Calculated properties

| Formula | System | Functional | Remark | Result |
|---|---|---|---|---|
| non-crystalline Ga-Zn oxide of metal composition Ga:Zn = 1:5 | O atom (neighbours Zn at 1.88 Å (which has 4 O), Zn at 1.89 Å (3 O), Zn at 1.95 Å (4 O), Zn at 2.09 Å (5 O); 2.82 Å from the defect) at interstitial H (charge -1; as H on metal; nearest metals Zn at 1.6 Å, Zn at 1.8 Å, Zn at 3.0 Å, Zn at 3.0 Å and Zn at 3.2 Å) | LAK on r²SCAN geometries | such values missed their lab check; a learned potential made the glass; usually not the lowest form at this charge | electric quadrupole coupling constant C_Q of the O-17 nucleus 1.12 MHz; electric field gradient asymmetry parameter 0.58 |
| non-crystalline In-Ga oxide of metal composition In:Ga = 3:1 | O atom (bonded to 4 In at 2.13 to 2.30 Å), non-defective cell, melt-quench realization 5 | HSE06 on r²SCAN geometries | such values missed their lab check; a learned potential made the glass | electric quadrupole coupling constant C_Q of the O-17 nucleus -2.36 MHz |
| non-crystalline Ga-Zn oxide of metal composition Ga:Zn = 5:1 | O atom (bonded to 3 Ga; 3.17 Å from the defect) (the lower in coupling of 2 such) at an O vacancy (charge +2; the missing O was bonded to 3 Ga; nearest metals Ga at 1.9 Å, Ga at 2.8 Å, Ga at 2.9 Å, Ga at 3.1 Å and Ga at 3.6 Å) | HSE06 on r²SCAN geometries | such values missed their lab check; a learned potential made the glass; includes a lasting rearrangement of the glass | electric quadrupole coupling constant C_Q of the O-17 nucleus 4.67 MHz |
| amorphous In-Ga-Zn-O (In:Ga:Zn = 5:1:6) | O atom (bonded to 1 Ga and 2 Zn at 1.82 to 1.94 Å), non-defective cell, melt-quench realization 5 | r²SCAN | such values missed their lab check; a learned potential made the glass | electric quadrupole coupling constant C_Q of the O-17 nucleus 5.28 MHz; electric field gradient asymmetry parameter 0.25 |
| amorphous In-Ga-Zn-O (In:Ga:Zn = 3:2:1) | O atom (bonded to 2 In and 2 Ga; 3.32 Å from the defect) at an O vacancy holding one H (charge +1; as H on metal; the missing O was bonded to 1 In, 1 Ga and 1 Zn; nearest metals Ga at 1.8 Å, In at 2.1 Å, Zn at 2.3 Å, Ga at 3.1 Å and In at 3.7 Å) | LAK on r²SCAN geometries | such values missed their lab check; a learned potential made the glass | electric quadrupole coupling constant C_Q of the O-17 nucleus 2.87 MHz |
| non-crystalline In-Zn oxide of metal composition In:Zn = 1:1 | O atom (bonded to 2 In and 2 Zn at 2.00 to 2.20 Å), non-defective cell, melt-quench realization 6 | HSE06 on r²SCAN geometries | such values missed their lab check; a learned potential made the glass | electric quadrupole coupling constant C_Q of the O-17 nucleus 3.58 MHz |
| amorphous In-Ga-Zn-O (In:Ga:Zn = 1:3:2) | O atom (bonded to 1 Ga and 3 Zn; 2.54 Å from the defect) at an O vacancy (charge 0; the missing O was bonded to 3 Ga; nearest metals Ga at 1.6 Å, Ga at 2.5 Å, Zn at 2.6 Å, Ga at 2.6 Å and Ga at 3.3 Å) | LAK on r²SCAN geometries | such values missed their lab check; a learned potential made the glass | electric quadrupole coupling constant C_Q of the O-17 nucleus -3.76 MHz |
| amorphous In-Ga-Zn-O (In:Ga:Zn = 2:3:1) | O atom (bonded to 2 In and 1 Ga; 3.66 Å from the defect) at an O vacancy (charge 0; the missing O was bonded to 2 In and 2 Ga; nearest metals In at 1.9 Å, Ga at 1.9 Å, Ga at 2.4 Å, In at 2.4 Å and In at 3.6 Å) | HSE06 on r²SCAN geometries | such values missed their lab check; a learned potential made the glass | electric quadrupole coupling constant C_Q of the O-17 nucleus 6.55 MHz |
| amorphous In-Ga-Zn-O (In:Ga:Zn = 1:2:1) | O atom (bonded to 3 In and 1 Ga; 3.65 Å from the defect) at interstitial H (charge -1; as a hydroxyl; nearest metals In at 2.7 Å, In at 2.9 Å, Ga at 3.1 Å, Ga at 3.2 Å and In at 3.2 Å) | HSE06 on r²SCAN geometries | such values missed their lab check; a learned potential made the glass; metals trap two of the electrons, and in HSE06 such forms are almost never as stable as charge +1; includes a lasting rearrangement of the glass | electric quadrupole coupling constant C_Q of the O-17 nucleus -4.32 MHz |
| non-crystalline In-Ga oxide of metal composition In:Ga = 1:1 | O atom (of a hydroxyl; neighbours Ga at 1.89 Å (which has 4 O), In at 2.16 Å (5 O), In at 2.61 Å (6 O); H at 1.040 Å; 1.04 Å from the defect) at interstitial H (charge +1; as a hydroxyl; nearest metals Ga at 2.4 Å, Ga at 2.7 Å, In at 2.8 Å, In at 2.8 Å and In at 2.8 Å) | r²SCAN | such values missed their lab check; a learned potential made the glass | electric quadrupole coupling constant C_Q of the O-17 nucleus 3.53 MHz; electric field gradient asymmetry parameter 0.52 |
| non-crystalline In-Ga oxide of metal composition In:Ga = 1:2 | O atom (bonded to 3 In and 1 Ga; 3.26 Å from the defect) at an O vacancy holding two H (charge +2; as one H on metal and a hydroxyl; the missing O was bonded to 2 In and 1 Ga; nearest metals Ga at 1.9 Å, In at 2.3 Å, In at 2.4 Å, In at 3.4 Å and Ga at 3.5 Å) | r²SCAN | such values missed their lab check; a learned potential made the glass; includes a lasting rearrangement of the glass | electric quadrupole coupling constant C_Q of the O-17 nucleus 2.74 MHz; electric field gradient asymmetry parameter 0.63 |
| amorphous In2O3 | O atom (bonded to 3 In at 2.04 to 2.09 Å), non-defective cell, melt-quench realization 5 | r²SCAN | such values missed their lab check; a learned potential made the glass | electric quadrupole coupling constant C_Q of the O-17 nucleus 4.92 MHz; electric field gradient asymmetry parameter 0.30 |
| amorphous In-Ga-Zn-O (In:Ga:Zn = 1:1:2) | O atom (bonded to 1 Ga and 3 Zn; 2.39 Å from the defect) at an O vacancy with one H 2.1 Å away (charge -1; as H on metal; the missing O was bonded to 1 Ga and 3 Zn; the metals nearest to the vacant site are Ga at 1.5 Å, Zn at 1.7 Å, Zn at 1.8 Å, Zn at 2.0 Å and Zn at 3.3 Å) | LAK on r²SCAN geometries | such values missed their lab check; a learned potential made the glass; it may ionize in a larger cell; metals trap two of the electrons, and in HSE06 such forms are almost never as stable as charge +1 | electric quadrupole coupling constant C_Q of the O-17 nucleus -2.43 MHz |
| amorphous InGaZnO4 | O atom (bonded to 1 In and 2 Ga; 2.75 Å from the defect) at an O vacancy with one H 2.2 Å away (charge -1; as H on metal; the missing O was bonded to 1 In, 1 Ga and 1 Zn; the metals nearest to the vacant site are In at 1.6 Å, Ga at 1.7 Å, Zn at 2.5 Å, Zn at 2.7 Å and Ga at 3.7 Å) | HSE06 on r²SCAN geometries | such values missed their lab check; a learned potential made the glass; metals trap two of the electrons, and in HSE06 such forms are almost never as stable as charge +1 | electric quadrupole coupling constant C_Q of the O-17 nucleus 5.12 MHz |
| amorphous In-Ga oxide (In:Ga = 1:5) | O atom (bonded to 1 In and 3 Ga; 2.70 Å from the defect) at interstitial H (charge +1; as a hydroxyl; nearest metals Ga at 2.5 Å, In at 2.6 Å, Ga at 2.6 Å, In at 2.6 Å and Ga at 2.7 Å) | r²SCAN | such values missed their lab check; a learned potential made the glass | electric quadrupole coupling constant C_Q of the O-17 nucleus 3.13 MHz; electric field gradient asymmetry parameter 0.09 |
| amorphous Ga2O3 | O atom (bonded to 3 Ga; 3.33 Å from the defect) at an O vacancy with one H 2.3 Å away (charge -1; as H on metal; the missing O was bonded to 3 Ga; the metals nearest to the vacant site are Ga at 1.0 Å, Ga at 1.7 Å, Ga at 3.0 Å, Ga at 3.5 Å and Ga at 3.6 Å) | LAK on r²SCAN geometries | such values missed their lab check; a learned potential made the glass; metals trap two of the electrons; includes a lasting rearrangement of the glass | electric quadrupole coupling constant C_Q of the O-17 nucleus 6.70 MHz |
| non-crystalline In-Zn oxide of metal composition In:Zn = 5:1 | O atom (bonded to 3 In and 1 Zn; to 4 In without the defect; 2.79 Å from the defect) at an O vacancy holding one H (charge -1; as H on metal; the missing O was bonded to 4 In; nearest metals In at 1.9 Å, In at 2.0 Å, In at 2.3 Å, In at 2.9 Å and Zn at 3.7 Å) | HSE06 on r²SCAN geometries | such values missed their lab check; a learned potential made the glass; it may ionize in a larger cell; metals trap two of the electrons, and in HSE06 such forms are almost never as stable as charge +1 | electric quadrupole coupling constant C_Q of the O-17 nucleus 2.75 MHz |
| amorphous In-Zn oxide (In:Zn = 2:1) | O atom (bonded to 3 In and 1 Zn at 2.10 to 2.22 Å), defect-free, quenched sample 3 | HSE06 on r²SCAN geometries | such values missed their lab check; a learned potential made the glass | electric quadrupole coupling constant C_Q of the O-17 nucleus -2.55 MHz |
| non-crystalline Ga-Zn oxide of metal composition Ga:Zn = 1:2 | O atom (bonded to 2 Ga and 1 Zn; to 2 Ga and 2 Zn without the defect; 2.67 Å from the defect) at interstitial H (charge -1; as a hydroxyl; nearest metals Zn at 2.5 Å, Zn at 2.6 Å, Ga at 2.7 Å, Zn at 2.7 Å and Ga at 2.7 Å) | HSE06 on r²SCAN geometries | such values missed their lab check; a learned potential made the glass; metals trap two of the electrons, and in HSE06 such forms are almost never as stable as charge +1; includes a lasting rearrangement of the glass | electric quadrupole coupling constant C_Q of the O-17 nucleus -4.72 MHz |
| amorphous In-Ga-Zn-O (In:Ga:Zn = 3:1:1) | O atom (bonded to 3 In and 1 Ga; 3.11 Å from the defect) at an O vacancy (charge 0; the missing O was bonded to 1 In and 2 Ga; nearest metals In at 1.5 Å, Ga at 1.6 Å, Ga at 2.4 Å, Zn at 2.7 Å and In at 3.4 Å) | r²SCAN | such values missed their lab check; a learned potential made the glass | electric quadrupole coupling constant C_Q of the O-17 nucleus 3.66 MHz; electric field gradient asymmetry parameter 0.54 |
| amorphous In-Ga-Zn oxide (In:Ga:Zn = 1:1:4) | O atom (bonded to 1 Ga and 3 Zn; 3.18 Å from the defect) at an O vacancy with one H 4.2 Å away (charge -1; as H on metal; the missing O was bonded to 1 In and 3 Zn; the metals nearest to the vacant site are Ga at 1.5 Å, In at 1.8 Å, Zn at 2.5 Å, Zn at 2.6 Å and Zn at 3.3 Å) | LAK on r²SCAN geometries | such values missed their lab check; a learned potential made the glass; metals trap two of the electrons, and in HSE06 such forms are almost never as stable as charge +1 | electric quadrupole coupling constant C_Q of the O-17 nucleus -2.50 MHz |
| amorphous In-Ga-Zn oxide (In:Ga:Zn = 2:1:1) | O atom (bonded to 3 In and 1 Ga; 3.68 Å from the defect) at an O vacancy holding one H (charge -1; as H on metal; the missing O was bonded to 3 In and 1 Zn; nearest metals Zn at 1.7 Å, In at 1.9 Å, In at 2.0 Å, In at 2.4 Å and Ga at 3.7 Å) | r²SCAN | such values missed their lab check; a learned potential made the glass; it may ionize in a larger cell; metals trap two of the electrons, and in HSE06 such forms are almost never as stable as charge +1 | electric quadrupole coupling constant C_Q of the O-17 nucleus -1.84 MHz; electric field gradient asymmetry parameter 0.31 |
| amorphous In-Ga-Zn-O (In:Ga:Zn = 2:1:3) | O atom (bonded to 2 In and 1 Ga; 3.26 Å from the defect) at an O vacancy (charge 0; the missing O was bonded to 2 In, 1 Ga and 1 Zn; nearest metals In at 1.7 Å, Zn at 1.9 Å, Ga at 2.1 Å, In at 2.7 Å and Zn at 3.7 Å) | r²SCAN | such values missed their lab check; a learned potential made the glass | electric quadrupole coupling constant C_Q of the O-17 nucleus 5.50 MHz; electric field gradient asymmetry parameter 0.39 |
| non-crystalline In-Ga oxide of metal composition In:Ga = 2:1 | O atom (of a hydroxyl; neighbours In at 2.09 Å (which has 7 O), In at 2.19 Å (6 O), In at 2.36 Å (6 O); H at 1.006 Å; 1.01 Å from the defect) at interstitial H (charge +1; as a hydroxyl; nearest metals In at 2.3 Å, In at 2.5 Å, In at 2.8 Å, In at 2.8 Å and In at 2.8 Å) | r²SCAN | such values missed their lab check; a learned potential made the glass | electric quadrupole coupling constant C_Q of the O-17 nucleus -4.42 MHz; electric field gradient asymmetry parameter 0.73 |